## CaCu3MnRu3O12 (space group R-3), (10-11) surface
r2SCAN meta-GGA results
adsorption energy of H2O by r2SCAN: -0.87 eV
adsorption energy of NH3 by r2SCAN: -1.88 eV
adsorption energy of H2O less that of NH3 by r2SCAN: 1.012 eV

## HfPtZn (space group Pnma), (101) surface
r2SCAN meta-GGA results
work function: 4.24 eV

## Zr$_2$NbC$_3$ (space group Pnma, no. 62)
r2SCAN meta-GGA results
formation energy: -0.89 eV per atom

## HfGe$_7$F$_{32}$ (space group I$\bar{4}$3m, no. 217), spin-paired calculation
optB86b-vdW results
volume: 15.5 Å³ per atom

## Cs$_2$SiAs$_2$ (space group Ibam, no. 72)
r2SCAN+rVV10 results
mean surface energy of the equilibrium shape: 0.27 J/m²
share of the equilibrium shape on its main form of face: 40 %
flatness of the equilibrium shape: 1.08
elongation of the equilibrium shape: 2.01
sphericity of the equilibrium shape: 0.86
formation energy of a 5 nm particle: -0.538 eV per atom

## Bi$_3$O$_2$S$_3$ (space group I4/mmm, no. 139), (001) surface plane
r2SCAN+D4 results
surface energy: 0.27 J/m²

## ZrMoN$_2$ (space group P6$_3$/mmc, no. 194)
r2SCAN meta-GGA results
density: 8.20 g/cm³
energy above competing phases: 343 meV/atom
cohesive energy: 6.16 eV/atom
states at Fermi level: 0.26 per eV per atom

## PtSnO$_4$ (space group Cmmm, no. 65), (010) surface plane
r2SCAN meta-GGA results
surface energy: 1.29 J/m²

## Cr$_5$B$_3$ (space group I4/mcm, no. 140), (213) surface plane
the study of adsorption in HSE06 (starting from r2SCAN's structures) results
adsorption energy of H by HSE06: -1.13 eV

## HfRhSn (space group P$\bar{6}$2c, no. 190)
r2SCAN meta-GGA results
density: 11.90 g/cm³
energy above competing phases: -27 meV/atom
cohesive energy: 5.80 eV/atom
states at Fermi level: 0.38 per eV per atom

## TiV2O4 (space group Fd-3m)
r2SCAN+U+rVV10 results
volume: 11.0 Å³ per atom

## MgInGaO4 (space group P4122), (110) surface
r2SCAN meta-GGA results
ionization energy: 6.27 eV